Calculated properties

| crystal | space group | case | functional | result |
|---|---|---|---|---|
| ZnCd4S2Se3 | R3m | -2% biaxial strain in the (0001) plane | DFT-r2SCAN | lowest optical phonon at the zone centre (negative if imaginary) 23.67 cm⁻¹ |
| ZrTe2S | P21/m | fixed TiTe2S cell | r2SCAN+D3(BJ)-ATM | density of states within about 0.2 eV of the Fermi level 0.196 states/eV per atom |